Calculated properties

Compound, Case, Theory, Remark, Result
interstitially incorporated O2 molecule in amorphous InGaZnO4 prepared by melt quenching at 3 K/ps, void-adjacent site whose q = 0 configuration is triplet O2 with neither O metal-bound, DD-PBE0, "a learned potential made the glass; not checked against measurements, and a related check on crystals missed; one site in one model; includes a lasting rearrangement of the glass", effective correlation energy U_eff 0.25 eV
a Si vacancy near the interface of SiO2 on the polar faces of 4H-SiC, "0.7 Å into the 4H-SiC from interface 1, the Si face, (0001), of 4H-SiC against SiO2, at a site bonded to 3 C + 1 O", HISS, one site in one model; the defect moves or rebonds away from this site; includes a wider rearrangement of the stack; its rebonding leaves an atom further out short of a bond; not converged with the cell's size; a broken-symmetry spin state; the same calculation in HSE06 missed its lab check, defect effective U parameter centered on charge state -1 0.15 eV